DFT results

At the WC level, Hf2WVO8 (Cmmm) shows a D(E) averaged from about 0.4 eV below to about 0.4 eV above EF of 0.471 states/eV per atom, a near-EF spin polarization of 68.48 % and a largest atomic spin magnetic moment of 2.121 Bohr magnetons.